Q: What does detailed balance with unit sticking on r²SCAN+rVV10//rev-vdW-DF2 give for AlBr3 adspecies on the Al termination of Al3Ta(110) (remark: the same calculation in rev-vdW-DF2 missed its lab check on binding energies)?
A: The log10 k_des(200 °C) in s⁻¹ is -9.4, the log10 k_des(300 °C) in s⁻¹ is -4.9 and the log10 k_des(400 °C) in s⁻¹ is -1.7.

Task: estimate the detailed balance with unit sticking on rev-vdW-DF2 result for adsorbed MoBr3 on the Mo–Si-terminated t-MoSi2(110) surface (t = tetragonal) (remark: this method missed its lab check on binding energies).
Answer: log10 k_des(200 °C) in s⁻¹ -35.7, log10 k_des(300 °C) in s⁻¹ -26.3 and log10 k_des(400 °C) in s⁻¹ -19.7

Q: What does detailed balance with unit sticking on rev-vdW-DF2 give for NO adspecies on the Si termination of NiSi2(111) (remark: this method missed its lab check on binding energies; the surface itself rearranges)?
A: The log10 k_des(200 °C) in s⁻¹ is 0.4, the log10 k_des(300 °C) in s⁻¹ is 3.3 and the log10 k_des(400 °C) in s⁻¹ is 5.4.

Q: What does detailed balance with unit sticking on r²SCAN+rVV10//rev-vdW-DF2 give for Ir(CH2CHCHCH2)Cp adsorbed on Ir(111) (remark: the same calculation in rev-vdW-DF2 missed its lab check on binding energies)?
A: The log10 k_des(200 °C) in s⁻¹ is 3.9, the log10 k_des(300 °C) in s⁻¹ is 6.4 and the log10 k_des(400 °C) in s⁻¹ is 8.0.

Q: What does detailed balance with unit sticking on rev-vdW-DF2 give for surface-bound CH3CH2CH2CH3 on silicon-terminated C54-TiSi2(111) (remark: this method missed its lab check on binding energies)?
A: The log10 k_des(200 °C) in s⁻¹ is 11.9, the log10 k_des(300 °C) in s⁻¹ is 12.4 and the log10 k_des(400 °C) in s⁻¹ is 12.7.

Task: estimate the detailed balance with unit sticking on r²SCAN+rVV10//rev-vdW-DF2 result for CH3CHCHC(CH3)O/Al3Sc(111) with mixed Al/Sc termination (remark: the same calculation in rev-vdW-DF2 missed its lab check on binding energies).
Answer: log10 k_des(200 °C) in s⁻¹ -6.1, log10 k_des(300 °C) in s⁻¹ -1.8 and log10 k_des(400 °C) in s⁻¹ 1.3

Q: What does detailed balance with unit sticking on RPBE//rev-vdW-DF2 give for SiO adsorbed on Al/Ir-terminated IrAl(110) (remark: the same calculation in rev-vdW-DF2 missed its lab check on binding energies; a pose that displaces a surface atom is lower)?
A: The log10 k_des(200 °C) in s⁻¹ is -9.5, the log10 k_des(300 °C) in s⁻¹ is -5.1 and the log10 k_des(400 °C) in s⁻¹ is -2.1.

Q: What does detailed balance with unit sticking on rev-vdW-DF2 give for SiH(CH3)3/Ni(111) (remark: this method missed its lab check on binding energies)?
A: The log10 k_des(200 °C) in s⁻¹ is 11.1, the log10 k_des(300 °C) in s⁻¹ is 11.7 and the log10 k_des(400 °C) in s⁻¹ is 12.1.

Q: What does detailed balance with unit sticking on RPBE//rev-vdW-DF2 give for cyclo[C(CHCH3)CHCHCHCH] adsorbed on δ-phase Ni2Si(100) with Ni termination (axes b < a < c) (remark: the same calculation in rev-vdW-DF2 missed its lab check on binding energies)?
A: The log10 k_des(200 °C) in s⁻¹ is 7.0, the log10 k_des(300 °C) in s⁻¹ is 9.0 and the log10 k_des(400 °C) in s⁻¹ is 10.4.

Task: estimate the detailed balance with unit sticking on optB88-vdW//rev-vdW-DF2 result for cyclo[CH(SiCl3)CHCHCHCH] adsorbed on Ni/Si-terminated NiSi(111) (remark: the same calculation in rev-vdW-DF2 missed its lab check on binding energies).
Answer: log10 k_des(200 °C) in s⁻¹ -0.1, log10 k_des(300 °C) in s⁻¹ 3.3 and log10 k_des(400 °C) in s⁻¹ 5.7

Q: What does detailed balance with unit sticking on rev-vdW-DF2 give for SiF2(CH3)2/Ru(0001) (remark: this method missed its lab check on binding energies)?
A: The log10 k_des(200 °C) in s⁻¹ is 12.0, the log10 k_des(300 °C) in s⁻¹ is 12.6 and the log10 k_des(400 °C) in s⁻¹ is 13.0.

Task: estimate the detailed balance with unit sticking on optB88-vdW//rev-vdW-DF2 result for Al(CH3)ClF adsorbed on an aluminum-terminated γ-TiAl(110) slab (remark: the same calculation in rev-vdW-DF2 missed its lab check on binding energies).
Answer: log10 k_des(200 °C) in s⁻¹ -1.2, log10 k_des(300 °C) in s⁻¹ 2.1 and log10 k_des(400 °C) in s⁻¹ 4.3

Q: What does detailed balance with unit sticking on r²SCAN+rVV10//rev-vdW-DF2 give for Co(Me-amd)2 adsorbed on Si-terminated CoSi2(111) (Me-amd: N,N'-dimethylacetamidinate) (remark: the same calculation in rev-vdW-DF2 missed its lab check on binding energies; may be bound too weakly, as this method favours another spin)?
A: The log10 k_des(200 °C) in s⁻¹ is -20.3, the log10 k_des(300 °C) in s⁻¹ is -12.7 and the log10 k_des(400 °C) in s⁻¹ is -7.4.

Task: estimate the detailed balance with unit sticking on r²SCAN+rVV10//rev-vdW-DF2 result for CH2CCO adsorbed on Rh(111) (remark: the same calculation in rev-vdW-DF2 missed its lab check on binding energies; the slab's lower magnetic state isn't used).
Answer: log10 k_des(200 °C) in s⁻¹ -18.2, log10 k_des(300 °C) in s⁻¹ -11.9 and log10 k_des(400 °C) in s⁻¹ -7.5

Task: estimate the detailed balance with unit sticking on optB88-vdW//rev-vdW-DF2 result for HI/Cu(111) (remark: the same calculation in rev-vdW-DF2 missed its lab check on binding energies).
Answer: log10 k_des(200 °C) in s⁻¹ 10.6, log10 k_des(300 °C) in s⁻¹ 11.1 and log10 k_des(400 °C) in s⁻¹ 11.4

Q: What does detailed balance with unit sticking on rev-vdW-DF2 give for CH3CH(CH3)CH3 adsorbed on Al-terminated RuAl(100) (remark: this method missed its lab check on binding energies)?
A: The log10 k_des(200 °C) in s⁻¹ is 11.6, the log10 k_des(300 °C) in s⁻¹ is 12.1 and the log10 k_des(400 °C) in s⁻¹ is 12.4.

Task: estimate the detailed balance with unit sticking on r²SCAN+rVV10//rev-vdW-DF2 result for Br adatom on Hf/N-terminated HfN(100) (remark: the same calculation in rev-vdW-DF2 missed its lab check on binding energies; the program warned about an electronic state).
Answer: log10 k_des(200 °C) in s⁻¹ -34.9, log10 k_des(300 °C) in s⁻¹ -26.4 and log10 k_des(400 °C) in s⁻¹ -20.4

Q: What does detailed balance with unit sticking on r²SCAN+rVV10//rev-vdW-DF2 give for C2H4 adsorbed on Si-terminated ZrSi2(021) (axes c < a < b) (remark: the same calculation in rev-vdW-DF2 missed its lab check on binding energies)?
A: The log10 k_des(200 °C) in s⁻¹ is 1.9, the log10 k_des(300 °C) in s⁻¹ is 4.5 and the log10 k_des(400 °C) in s⁻¹ is 6.3.

Q: What does detailed balance with unit sticking on optB88-vdW//rev-vdW-DF2 give for surface-bound SiH2I2 on (210)-oriented TiSi (silicon termination, axial lengths b < c < a) (remark: the same calculation in rev-vdW-DF2 missed its lab check on binding energies; some starts fell apart, so it may be short-lived)?
A: The log10 k_des(200 °C) in s⁻¹ is -3.9, the log10 k_des(300 °C) in s⁻¹ is -0.3 and the log10 k_des(400 °C) in s⁻¹ is 2.2.

Task: estimate the detailed balance with unit sticking on optB88-vdW//rev-vdW-DF2 result for W((CH3)3CN)2(N(CH3)2)2 adsorbed on Si-terminated tetragonal WSi2(112) (remark: the same calculation in rev-vdW-DF2 missed its lab check on binding energies).
Answer: log10 k_des(200 °C) in s⁻¹ -6.3, log10 k_des(300 °C) in s⁻¹ -1.2 and log10 k_des(400 °C) in s⁻¹ 2.4

Q: What does detailed balance with unit sticking on optB88-vdW//rev-vdW-DF2 give for Al(C2H5)2Cl adsorbed on Al/Co-terminated CoAl(110) (remark: the same calculation in rev-vdW-DF2 missed its lab check on binding energies)?
A: The log10 k_des(200 °C) in s⁻¹ is -0.5, the log10 k_des(300 °C) in s⁻¹ is 2.7 and the log10 k_des(400 °C) in s⁻¹ is 5.0.

Task: estimate the detailed balance with unit sticking on r²SCAN+rVV10//rev-vdW-DF2 result for CH2NH adsorbed on Al-terminated Al3Ti(110) (remark: the same calculation in rev-vdW-DF2 missed its lab check on binding energies).
Answer: log10 k_des(200 °C) in s⁻¹ 0.7, log10 k_des(300 °C) in s⁻¹ 3.6 and log10 k_des(400 °C) in s⁻¹ 5.7

Task: estimate the detailed balance with unit sticking on r²SCAN+rVV10//rev-vdW-DF2 result for N2 adsorbed on W(110) (remark: the same calculation in rev-vdW-DF2 missed its lab check on binding energies).
Answer: log10 k_des(200 °C) in s⁻¹ -5.1, log10 k_des(300 °C) in s⁻¹ -1.4 and log10 k_des(400 °C) in s⁻¹ 1.2

Q: What does detailed balance with unit sticking on RPBE//rev-vdW-DF2 give for Al(CH3)2F/Mo(110) (remark: the same calculation in rev-vdW-DF2 missed its lab check on binding energies; a pose with a barely broken bond is lower; some starts fell apart, so it may be short-lived)?
A: The log10 k_des(200 °C) in s⁻¹ is 9.7, the log10 k_des(300 °C) in s⁻¹ is 11.1 and the log10 k_des(400 °C) in s⁻¹ is 12.0.